Q: What does PBE give for Hf3N4Zr3 in C2/m, #12 (-1.5% uniaxial strain along [001])?
A: The cell length a is 15.84 Å, the lattice parameter b is 3.258 Å, the c-axis lattice parameter is 5.537 Å, the D_calc is 10.14 g/cm³, the average distance from each atom to its closest neighbor is 2.267 Å and the minimum first-shell distance around Zr is 2.266 Å.

Q: What does revPBE give for Cd2Se3TeZn2 in Pmm2, #25?
A: The calculated smallest valence-to-conduction band gap at the same k-point is 0.505 eV.

Q: What does PBE give for InN2Sc in Cm, #8?
A: The calculated smallest valence-to-conduction band gap at the same k-point is 1.517 eV.

Q: What does PET-OMat-S (machine-learned potential) give for L12 Ga3Lu (+3% uniaxial strain along [111]) (remark: without LO-TO splitting)?
A: The top zone-centre optical mode is 171 cm-1.

Q: What does PBEsol give for Co3Fe2Pt3 in P4mm, #99?
A: The mean density of states in a window of roughly ±0.2 eV centred on EF is 0.830 states/eV per atom, the DOS spin polarization near EF is -35.90 % and the maximum spin magnetic moment on a single atom is 2.900 Bohr magnetons.

Task: estimate the PBEsol result for K3LiO2 in Pn-3m, #224.
Answer: formation energy per atom -1.05 eV per atom

Q: What does HSEsol give for AlAs6Ga2In3 in Cm, #8?
A: The calculated smallest valence-to-conduction band gap at the same k-point is 0.760 eV.

Q: What does PBEsol give for GeO4Si in C2221, #20 (+3% biaxial strain in the (001) plane)?
A: The cell length a is 7.272 Å, the lattice parameter b is 7.280 Å, the c-axis lattice parameter is 6.982 Å, the D_calc is 2.960 g/cm³, the average distance from each atom to its closest neighbor is 1.648 Å and the minimum first-shell distance around Ge is 1.742 Å.

Q: What does rev-vdW-DF2 give for Lu2O7Si2 in C2/m, #12?
A: The hole effective mass mh* harmonically averaged over directions is 2.765 m_0.

Q: What does r²SCAN give for a sheet of InGaS2?
A: The hole effective mass mh* harmonically averaged over directions is 3.469 m_0.

Task: estimate the PBE result for In3N7Sc4 in R-3m, #166 (R-3m order with 29% unlike pairs).
Answer: cell length a 3.265 Å, c-axis lattice parameter 55.40 Å, D_calc 6.063 g/cm³ and average distance from each atom to its closest neighbor 2.285 Å

Q: What does PBE give for a sheet of HfS2 (+3% uniaxial strain in its plane, at right angles to a shortest lattice vector, other dimensions held)?
A: The E_vac − E_VBM is 6.53 eV.

Task: estimate the PBE result for nickeline (AsNi) (-0.8% biaxial strain in the (0001) plane).
Answer: strain perpendicular to the (0001) plane 0.762 %

Task: estimate the PBE result for Al3AsPSb in P3m1, #156.
Answer: hole effective mass mh* harmonically averaged over directions 0.256 m_0

Q: What does PBE give for CoCu in C2/m (+1.6% uniaxial strain along [100]) (remark: doubtful: the average over energy may be far from the value at the Fermi level itself, and can even change the other way)?
A: The mean density of states in a window of roughly ±0.2 eV centred on EF is 1.030 states/eV per atom, the mean Fermi velocity ⟨vF⟩ is 2.522 10⁵ m/s and the DOS spin polarization near EF is -67.63 %.

Task: estimate the rev-vdW-DF2 result for MoSe4W in P-3m1, #164.
Answer: volume per atom 20.6 Å³ per atom